First-principles data

Heusler CeCu2In, (310) surface / DFT-r2SCAN / vacuum work function: 3.58 eV
orthorhombic C2SiV5 in Immm, (103) surface / DFT-r2SCAN / vacuum work function: 4.89 eV
orthorhombic Ge3InSr2 in Pnma, (101) surface / DFT-r2SCAN / vacuum work function: 3.48 eV
orthorhombic IrMnY in Imma, (103) surface / DFT-r2SCAN / vacuum work function: 3.60 eV
orthorhombic AsCoZr in Pnma, (112) surface / DFT-r2SCAN / vacuum work function: 3.96 eV
Ti in P4132, (520) surface / DFT-r2SCAN / vacuum work function: 3.64 eV [measured: Ti (P63/mmc): work function 4.1 eV (photoelectric)]
GdHfRh2 in P4/mmm, (110) surface / DFT-r2SCAN / vacuum work function: 3.59 eV
cubic In3Mg in Pm-3m, (110) surface / r²SCAN+rVV10 / vacuum work function: 3.95 eV
orthorhombic GaNbSi in Cmcm, (151) surface / DFT-r2SCAN / vacuum work function: 4.11 eV
low-temperature Al11Mn4, (012) surface / DFT-r2SCAN / vacuum work function: 4.22 eV
β-SeTi2, (201) surface / DFT-r2SCAN / vacuum work function: 3.73 eV
orthorhombic Ga5Pd2Sc5 in Immm, (013) surface / DFT-r2SCAN / vacuum work function: 4.00 eV
Heusler CuRh2Sn, (221) surface / DFT-r2SCAN / vacuum work function: 4.59 eV
Dy3InSe2 in Immm, (103) surface / r²SCAN+rVV10 / vacuum work function: 3.46 eV
LaNbN2 in Pnma, (012) surface / DFT-r2SCAN / vacuum work function: 2.36 eV
Heusler GaNbNi2, (331) surface, spin polarisation off / r²SCAN+rVV10 / vacuum work function: 4.73 eV
FeB-type YPt in Pnma, (210) surface / DFT-r2SCAN / vacuum work function: 3.39 eV
orthorhombic SiTaZr in Pnma, (210) surface / DFT-r2SCAN / vacuum work function: 4.30 eV
monoclinic C2NbTa2 in C2/c, (131) surface / DFT-r2SCAN / vacuum work function: 3.79 eV
Hf5NiSn3 in P63/mcm, (0001) surface, no spin / DFT (LDA) / vacuum work function: 3.85 eV
Zr3Al2N in P4132, (310) surface / DFT-r2SCAN / vacuum work function: 3.77 eV
monoclinic N4YZr4 in C2/m, (101) surface / DFT-r2SCAN / vacuum work function: 2.75 eV
LaHfN2 in R-3m, (10-17) surface / DFT-r2SCAN / vacuum work function: 2.04 eV
orthorhombic C3Nb2Ta in Immm, (103) surface / DFT-r2SCAN / vacuum work function: 3.61 eV